Simulation summary

| crystal | case | functional | remark | result |
|---|---|---|---|---|
| gas-phase reaction Ir(C5Me5)(C2H4)2 + NH3 → Ir(NH2)(C2H4)2 + C5Me5H | - | PBE0-D3(BJ) | not checked against measurements | ΔH_rxn at 298 K 235.2 kJ/mol; entropy of reaction, ΔS_rxn (T = 298 K, P = 1 bar) 47 J/(mol K) |
| gas-phase reaction of NiCl₂ with H₂O giving the oxidative-addition product NiH(OH)Cl₂ | - | PBE0-D3(BJ)//ωB97X-D3(BJ) | the same calculation in ωB97M-V missed its lab check on transition metals' reaction enthalpies; spin-contaminated; a species has a lower, rearranged form | Δ_rH(298 K) 269.1 kJ/mol |
| gas-phase reaction AlH2(CH3O) → AlH2 + CH3O | - | ωB97M-V//PBE0-D3(BJ) | not checked against measurements | Δ_rH(298 K) 483.8 kJ/mol |
| gas-phase reaction MoOF → MoF + O | - | rev-vdW-DF2//PBE0-D3(BJ) | not checked against measurements | Δ_rH(298 K) 703.7 kJ/mol |
| the gas-phase reaction CoCl2(tmeda) + HF → CoFCl(tmeda) + HCl | tmeda: tetramethylethylenediamine | r2SCAN-D4//PBE0-D3(BJ) | not checked against measurements | ΔH_rxn at 298 K 47.9 kJ/mol |
| gas-phase reaction Cu(OMe) → CuH + HCHO | - | r2SCAN-D4//PBE0-D3(BJ) | not checked against measurements | ΔH_rxn at 298 K 80.8 kJ/mol |
| gas-phase reaction Zr(N(CH3)2)4 + cyclo[NHSiH2NHSiH2] → Zr(cyclo[NSiH2NHSiH2])(N(CH3)2)3 + HN(CH3)2 | second reactant: a molecular model of a silazane ring of two Si; surface modeled: silicon nitride | PW6B95-D3(BJ)//ωB97X-D3(BJ) | not checked against measurements; a structure keeps a stray imaginary mode | Δ_rH(298 K) -35.0 kJ/mol |
| gas-phase reaction ZrCl3(NiPr2) → ZrHCl3 + iPrN=CMe2 | - | r2SCAN-D4//PBE0-D3(BJ) | not checked against measurements | ΔH_rxn at 298 K 218.8 kJ/mol |